Computed values

Crystal  Space group  Method  Result
Co7 Rh1 Sc8  Pm3̄m  r²SCAN  shear modulus of elasticity 66 GPa; Young modulus 165 GPa
HfTa7Ge8As7Se  P4mm  r²SCAN  cell volume per atom 17 Å^3/atom
ScPt4Sn5  P-6m2  GGA-PBEsol  magnetic moment per atom 0.0 μB per atom
Mn1 O12 V5  P1  r²SCAN+U  formation energy from the elements -2.4 eV/atom